DFT results

Q: What does DFT-r2SCAN give for the (101) surface of BaCoGe (space group P4/nmm) (14.8 Å film) (remark: doubtful: the cell isn't fully relaxed)?
A: The surface energy is 0.71 J/m².

Task: estimate the rev-vdW-DF2 result for triclinic Hf2ZrS5Te (space group #1).
Answer: E_form -1.56 eV/atom